Simulation summary

With transition-state theory on RPBE with r2SCAN+rVV10's prefactor, we obtain for a lone Nb ad-atom on Cu(110) (remark: the same calculation in r2SCAN+rVV10 missed its lab check on barriers; the adatom is metastable, as it's lower once it enters or rearranges the surface; functionals disagree on its spin; the prefactor is assumed, and may be tenfold off; only a scale, as the barrier is under 3 kT) a Γex per path for adatom exchange with a surface atom at 250 °C of 1.7e+11 s⁻¹ and a Γex per path for adatom exchange with a surface atom at 400 °C of 3e+11 s⁻¹.